DFT results

## ScTiN2 (P4/mmm)
PBE results
remark: doubtful: it includes the strain energy of another functional's geometry
energy of mixing from TiN and ScN in the Fm-3m structure: 25.42 meV/atom